Formula & Space group & System & Functional & Remark & Result \\
\hline
CoPt2Fe & P4/mmm & on the lattice of CoNi2Fe & DFT (PBE) & - & mean distance to the nearest neighbour 2.480 Å; mean distance from the Pt site to its 12 nearest neighbours 2.504 Å \\
FePd$_2$Pt & #47 & under uniaxial strain of +1.6% in the [010] direction, other dimensions fixed & DFT (PBEsol) & - & mean distance to the nearest neighbour 2.673 Å; shortest distance from Pt to its first shell of neighbours 2.702 Å; longest distance from Pt to its first shell of neighbours 2.752 Å \\
FePtNi$_6$ & #225 & under uniaxial strain of -4.5% in the [111] direction, other dimensions fixed & DFT (PBEsol) & - & mean distance to the nearest neighbour 2.435 Å; shortest distance from Ni to its first shell of neighbours 2.435 Å; longest distance from Ni to its first shell of neighbours 2.510 Å \\
TaMoCo$_2$ & #65 & +3.6% [001]/[100] shear strain & DFT (PBEsol) & - & mean distance to the nearest neighbour 2.599 Å; shortest distance from Ta to its first shell of neighbours 2.599 Å; longest distance from Ta to its first shell of neighbours 2.693 Å \\
Sr$_3$ZrTi$_2$O$_9$ & #164 & +2.25% [11-20]/[0001] shear strain & DFT (PBEsol) & - & mean distance to the nearest neighbour 2.109 Å; shortest distance from Zr to its first shell of neighbours 2.038 Å; longest distance from Zr to its first shell of neighbours 2.068 Å \\
MgZn$_5$O$_6$ & #156 & under uniaxial strain of +2% in the [1-100] direction, other dimensions fixed & r2SCAN meta-GGA & - & mean distance to the nearest neighbour 1.986 Å; shortest distance from O to its first shell of neighbours 1.975 Å; longest distance from O to its first shell of neighbours 1.999 Å \\
ordered W$_{0.125}$Mo$_{0.875}$ & #10 & +2.4% [001]/[010] shear strain & DFT (PBEsol) & - & mean distance to the nearest neighbour 2.683 Å; shortest distance from Mo to its first shell of neighbours 2.679 Å; longest distance from Mo to its first shell of neighbours 2.742 Å \\
MgZnO2 & P-4m2 & +1.8% shear strain between [100] and [001] & DFT-LDA & - & mean distance to the nearest neighbour 1.948 Å; shortest distance from O to its first shell of neighbours 1.944 Å; longest distance from O to its first shell of neighbours 1.959 Å \\
Zr$_2$GeO$_6$ & #164 & lattice fixed to that of Zr$_2$NbO$_6$ & DFT (PBE) & - & mean distance to the nearest neighbour 2.145 Å; mean distance from the Ge site to its 8 nearest neighbours 2.139 Å \\
Zr$_5$NbN$_6$ & #164 & lattice fixed to that of Ti$_5$NbN$_6$ & r2SCAN meta-GGA & - & mean distance to the nearest neighbour 2.130 Å; mean distance from the Zr site to its 6 nearest neighbours 2.142 Å \\
ordered WS$_{0.75}$Se$_{1.25}$ & #156 & +2% biaxial strain parallel to (0001), zero out-of-plane strain & PBE+D3(BJ) & - & mean distance to the nearest neighbour 2.496 Å; shortest distance from Se to its first shell of neighbours 2.537 Å; longest distance from Se to its first shell of neighbours 2.545 Å \\
Sn$_2$PbSi & #160 & lattice fixed to that of Sn$_2$GeSi & DFT (PBEsol) & - & mean distance to the nearest neighbour 2.558 Å; mean distance from the Pb site to its 4 nearest neighbours 2.626 Å \\
TeMoO$_6$ & - & 2D sheet & DFT (PBE) & - & mean distance to the nearest neighbour 1.832 Å; height between the outermost atoms 6.561 Å; lattice constant a 3.750 Å; lattice constant b 3.840 Å; mean distance from the Te site to its 5 nearest neighbours 1.952 Å \\
HfZrGe$_2$O$_8$ & #8 & lattice fixed to that of HfZrTi$_2$O$_8$ & r2SCAN meta-GGA & - & mean distance to the nearest neighbour 1.890 Å; mean distance from the Ge site to its 5 nearest neighbours 1.918 Å \\
La$_2$NiTi$_3$O$_{10}$ & #119 & +3% biaxial strain parallel to (110), zero out-of-plane strain & DFT (PBEsol) & - & mean distance to the nearest neighbour 1.997 Å; shortest distance from O to its first shell of neighbours 1.834 Å; longest distance from O to its first shell of neighbours 1.987 Å \\
AlInGa2Zn2O8 & Pm & uniaxially strained by -1.5% along [100], zero transverse strain & DFT (PBEsol) & - & mean distance to the nearest neighbour 1.928 Å; shortest distance from O to its first shell of neighbours 1.838 Å; longest distance from O to its first shell of neighbours 2.220 Å \\
LiCu$_4$BiO$_4$ & #5 & -1.5% biaxial strain parallel to (001), zero out-of-plane strain & DFT (PBEsol) & - & mean distance to the nearest neighbour 1.877 Å; shortest distance from Li to its first shell of neighbours 1.947 Å; longest distance from Li to its first shell of neighbours 2.035 Å \\
Pb$_3$ZrTi$_2$O$_9$ & #25 & under uniaxial strain of +1.5% in the [100] direction, other dimensions fixed & DFT (PBEsol) & - & mean distance to the nearest neighbour 2.024 Å; shortest distance from Pb to its first shell of neighbours 2.473 Å; longest distance from Pb to its first shell of neighbours 2.916 Å \\
InAlNAs & #160 & lattice fixed to that of InGaNAs & DFT (PBE) & - & mean distance to the nearest neighbour 2.286 Å; mean distance from the Al site to its 3 nearest neighbours 2.187 Å \\
Co$_2$Pd & #164 & under uniaxial strain of +1.5% in the [0001] direction, other dimensions fixed & DFT (PBE) & - & mean distance to the nearest neighbour 2.506 Å; shortest distance from Pd to its first shell of neighbours 2.629 Å; longest distance from Pd to its first shell of neighbours 2.705 Å \\
In$_4$GaAs$_3$Sb$_2$ & #8 & +1.6% biaxial strain parallel to (010), zero out-of-plane strain & DFT (PBEsol) & - & mean distance to the nearest neighbour 2.643 Å; shortest distance from Sb to its first shell of neighbours 2.689 Å; longest distance from Sb to its first shell of neighbours 2.848 Å \\
WSiAs & #129 & lattice fixed to that of NbSiAs & DFT (PBEsol) & - & mean distance to the nearest neighbour 2.578 Å; mean distance from the W site to its 9 nearest neighbours 2.673 Å \\
Li3Ga & Fm-3m & on the lattice of Li3Ag & DFT-LDA & - & mean distance to the nearest neighbour 2.699 Å; mean distance from the Ga site to its 8 nearest neighbours 2.699 Å \\
shandite-type Ni$_3$Sn$_2$S$_2$ & #166 & +1% biaxial strain parallel to (10-10), zero out-of-plane strain & DFT (PBEsol) & - & mean distance to the nearest neighbour 2.322 Å; shortest distance from Sn to its first shell of neighbours 2.696 Å; longest distance from Sn to its first shell of neighbours 2.897 Å \\
TlLuS$_2$ & #166 & under uniaxial strain of +2% in the [0001] direction, other dimensions fixed & DFT (PBEsol) & - & mean distance to the nearest neighbour 2.810 Å; shortest distance from Lu to its first shell of neighbours 2.680 Å; longest distance from Lu to its first shell of neighbours 2.680 Å \\
SiO$_2$ & #180 & +3% biaxial strain parallel to (11-20), zero out-of-plane strain & DFT-LDA & - & mean distance to the nearest neighbour 1.627 Å; shortest distance from Si to its first shell of neighbours 1.623 Å; longest distance from Si to its first shell of neighbours 1.630 Å \\
In3GaSe2S2 & P3m1 & -3% biaxial strain in the (0001) plane, other dimensions held & PBE+D3(BJ) & - & mean distance to the nearest neighbour 2.523 Å; shortest distance from S to its first shell of neighbours 2.505 Å; longest distance from S to its first shell of neighbours 2.508 Å \\
Li$_6$CuGa & #187 & - & r2SCAN meta-GGA & doubtful & mean distance to the nearest neighbour 2.700 Å; lattice constant a 5.593 Å; lattice constant c 4.584 Å; mean distance from the Ga site to its 12 nearest neighbours 2.781 Å \\
rock-salt CeS & - & lattice fixed to that of LaS & DFT (PBE) & - & mean distance to the nearest neighbour 2.941 Å; mean distance from the Ce site to its 6 nearest neighbours 2.941 Å \\
In$_2$AlAs$_3$ & #156 & under uniaxial strain of -3.6% in the [11-20] direction, other dimensions fixed & DFT (PBEsol) & - & mean distance to the nearest neighbour 2.509 Å; shortest distance from In to its first shell of neighbours 2.567 Å; longest distance from In to its first shell of neighbours 2.616 Å \\
alpha-Ge$_3$N$_4$ & - & +2% biaxial strain parallel to (0001), zero out-of-plane strain & r2SCAN meta-GGA & - & mean distance to the nearest neighbour 1.854 Å; shortest distance from Ge to its first shell of neighbours 1.846 Å; longest distance from Ge to its first shell of neighbours 1.870 Å \\
Hf3TiO8 & I-42m & on the lattice of Hf3ZrO8 & DFT (PBE) & - & mean distance to the nearest neighbour 1.995 Å; mean distance from the Ti site to its 4 nearest neighbours 1.867 Å \\